First-principles data

Si (silicon) in Fd-3m, lattice Si atom given an initial recoil energy, struck atom bonded to 4 Si, 20.6 eV transferred, single event, 144 atoms per cell, 0 K, initial momentum along [0.72 1 0.27], 24° off the direction to a bonded atom, Si lying 2.1 Å downrange at a lateral offset of 1.0 Å | PBEsol on r²SCAN geometries (remark: not checked against measurements) | trajectory maximum of E_pot − E_pot(perfect crystal) 14.90 eV